DFT results

| Formula | System | Theory | Remark | Result |
|---|---|---|---|---|
| amorphous In2O3 | In atom (bonded to 4 O; 3.84 Å from the defect) at an O vacancy (charge 0; the missing O was bonded to 3 In; nearest metals In at 1.7 Å, In at 2.0 Å, In at 2.6 Å, In at 3.8 Å and In at 3.8 Å) | HSE06 on r2SCAN geometries | such values missed their lab check, which had only other elements; a learned potential made the glass; it may ionize in a larger cell | ¹¹⁵In C_Q -192 MHz |
| Ir(111) with a quarter monolayer of C | - | r2SCAN+rVV10 | the added element's arrangement is assumed | work function φ 5.77 eV |